Computed values

Q: What does GGA-PBEsol give for YAl3O6 (space group R3) (+0.8% uniaxial strain along [0001])?
A: The computed electronic band gap is 5.03 eV.